First-principles data

crystal & case & method & remark & result \\
\hline
wurtzite Zn$_{0.67}$Mg$_{0.33}$O doped with Ce (4.17% of cation sites), charge-compensated by cation vacancies (4.17% of cation sites) & relaxed lattice parameters and positions (zero stress), one Zn$_{28}$Mg$_{16}$Ce$_2$O$_{48}$ SQS, no configurational averaging & r2SCAN+rVV10 & not checked against measurements & lattice constant a 3.289 Å; c-axis lattice parameter 5.055 Å \\
S impurity at the coincidence interface of (111)-oriented Cu and (0001)-oriented Ru & 0.72 nm² of interface per solute atom, supercell with 13:12 surface cells, rotation angle 16.1°, in-plane strains in Ru of -2.7% and -2.7% & DFT-PBEsol & the same calculation in r2SCAN missed its lab check; an idealized interface, with no sites tried inside the Ru; the conductor would break within itself first & Rice-Wang change in work of separation per solute atom, solute on the Ru fracture surface (negative if embrittling) -2.61 eV \\